1. SnGeS2Se2, 2D sheet, uniaxial strain ε_xx = -1%, x ∥ shortest lattice vector: WC theoretical band gap E_g 0.18 eV
2. CdPt2Ca (space group Fm-3m): PET-OMat-S (machine-learned potential) (remark: doubtful: the cell is unstable against strain in DFT) elastic modulus C11 51.68 GPa, elastic modulus C12 118.8 GPa, elastic modulus C44 48.42 GPa
3. ordered HfGa0.5Al0.5 (space group Cmmm), +2% biaxial strain in (010), no Poisson relaxation: PET-OMAD-S (machine-learned potential) energy relative to the unstrained structure 11.71 meV atom⁻¹, average in-plane stress (tensile positive) 4.818 GPa
4. HfTiO4 (space group P21212), +4.5% shear strain between [100] and [010]: DFT-PBEsol (remark: without LO-TO splitting) maximum zone-center phonon frequency (no LO-TO splitting) 792 cm^-1